First-principles data

[LAK on r2SCAN geometries] non-crystalline In–Ga–Zn oxide with [In]:[Ga]:[Zn] = 5:1:3, O atom (bonded to 3 In and 1 Zn; 3.51 Å from the defect) at interstitial H (charge -1; as a hydroxyl; nearest metals Zn at 2.4 Å, Zn at 2.5 Å, In at 2.5 Å, In at 2.9 Å and In at 3.3 Å) (remark: such values missed their lab check; a learned potential made the glass; it may ionize in a larger cell; metals trap two of the electrons, and in HSE06 such forms are almost never as stable as charge +1; includes a lasting rearrangement of the glass): quadrupole coupling C_Q of ¹⁷O = 1.71 MHz
[r²SCAN] non-crystalline In–Ga–Zn oxide with [In]:[Ga]:[Zn] = 4:1:1, O atom (bonded to 2 In and 1 Zn at 1.96 to 2.07 Å), pristine, quenched model 2 (remark: such values missed their lab check; a learned potential made the glass): quadrupole coupling C_Q of ¹⁷O = 5.41 MHz, field-gradient asymmetry η = 0.64